DFT results

## P6Sn2Sr5 [Pbam]
r2SCAN+rVV10 results
first-neighbor distance r(Sn–P): 2.50 angstrom
first-neighbor distance r(Sr–P): 3.02 angstrom

## Ag2BaGeS3Te [P1]
DFT (r2SCAN) results
refractive index for light polarized at θ = 73° from z and φ = −156° from x: 2.466
refractive index for light polarized at θ = 70° from z and φ = 107° from x: 2.631
refractive index for light polarized at θ = 27° from z and φ = −29° from x: 2.725

## CsH3Li2O3 [P21/m]
DFT (r2SCAN) results
V/N: 11 A^3/atom

## BaNiIrO6 [P312]
r2SCAN+U results
vibrational contribution to the free energy at 50 K: 69 meV atom⁻¹
vibrational contribution to the free energy at 100 K: 67 meV atom⁻¹
vibrational contribution to the free energy at 200 K: 57 meV atom⁻¹
vibrational contribution to the free energy at 298 K: 40 meV atom⁻¹
vibrational contribution to the free energy at 600 K: -48 meV atom⁻¹
vibrational contribution to the free energy at 1000 K: -219 meV atom⁻¹

## baddeleyite-type O2Ti [P21/c]
DFT (r2SCAN) results
static dielectric constant ε_0: 26
observed: O2Ti (rutile, P42/mnm): static permittivity = 85 (ceramic)

## Ca3MgFe2(CO3)6 [P-1], at 300 K
r2SCAN+U results
phonon frequency below which 50% of the heat is carried for a grain size of 100 nm: 89 cm^-1
phonon frequency below which 90% of the heat is carried for a grain size of 100 nm: 199 cm^-1

## HfAuGa [P-6m2], holes
r2SCAN + spin-orbit coupling results
remark: The undoped crystal's own electrons and holes change the coefficient by 10 μV/K or more up to 10²¹ per cm³ at 300 K, up to 10²¹ at 600 K and up to 10²¹ at 900 K, and the second set's often at heavier doping and lower temperature too. Those values, of which some even have their sign reversed, hang on the overlap, and on giving electrons and holes the same relaxation time. HSE06 gives these bands no gap
peak τ-scaled power factor σS²/τ at 900 K: 0.050 ×10¹⁰ W/(m K² s)

## CaCdGe [P-62m], hole carriers
HSE06 + spin-orbit coupling results
Seebeck coefficient S at T = 300 K and doping concentration 1e+18 cm⁻³: -8 μV K⁻¹
Seebeck coefficient S at T = 300 K and doping concentration 1e+19 cm⁻³: -6 μV K⁻¹
Seebeck coefficient S at T = 300 K and doping concentration 1e+20 cm⁻³: 8 μV K⁻¹
Seebeck coefficient S at T = 300 K and doping concentration 1e+21 cm⁻³: 18 μV K⁻¹